| Crystal | System | Functional | Remark | Result |
|---|---|---|---|---|
| thermal ALD of NiAl on Al/Ni-terminated NiAl(110) from Ni(iPr-amd)2, then Al(CH3CH(CH2)CH3)3 | doses: 10 Pa for 2 s then 100 Pa for 10 s, with 5 s purges, iPr-amd: N,N'-diisopropylacetamidinate | a mean-field microkinetic model on rev-vdW-DF2 (worse than guessing on published processes) | this model missed its lab check; the precursor already loosens a ligand as it lands; the model has no sink for the precursor's carbon, so any that stays limits growth; no growth of NiAl, with solid C favoured; that may be false, as this functional puts deposition too far uphill; not yet steady | net GPC (Al, 200 °C) 0.018 atoms/nm²; net GPC (Ni, 200 °C) 0.0066 atoms/nm² |
| the aqueous cleavage of the Si-O bond of Si(OSiH3)(OH)2-OSiH3 (a cluster model of SiO2) by OH⁻ | no further explicit waters, etchant at 1 mol/L, associative path | r2SCAN-D4/SMD//B3LYP-D4 | this method missed its lab check; the change with temperature is unreliable; with so few waters the barrier may be far off | log10 of the pseudo-first-order Eyring rate constant per bond in s⁻¹ at 80 °C and 1 mol/L etchant 4.0 |
| Ru(EtCp)2 adsorbed on bare cubic TaN(100), distorted | molecularly adsorbed at 0.65 per nm² | vdW-DF2 | the same calculation in r2SCAN+rVV10 missed its lab check; partly dissociated, with a bond stretched by over 18%; the thin slab distorts; the surface is metastable, as it has a lower form; a bond of the surface opens | adsorption energy (negative if bound) -1.09 eV |
| hydroxylated α-Al2O3(0001) (15.3 bridging OH/nm²) | Si atom (in Cl4Si2; bonded to 3 Cl and Si) of the adsorbed product of the step O-H* + O-Si(SiCl3)Cl2* → (O)2Si(SiCl3)Cl* + HCl (earlier: Si2Cl6 binds at O-H and loses Cl as HCl; SiCl3 = trichlorosilyl), coverage = 0.73/nm2 | r2SCAN+rVV10 | the product may have lower forms | length of the shortest silicon–chlorine bond 2.05 angstrom; longest Si–Cl bond 2.08 angstrom; bonded Si–Si distance 2.37 angstrom; height relative to the topmost heavy atom of the surface before adsorption 2.9 angstrom |